Compound, Space group, Theory, Remark, E_form [eV/atom]
RbPbSbCl6, P312, revTPSS, doubtful: it includes the strain energy of another functional's geometry, -1.3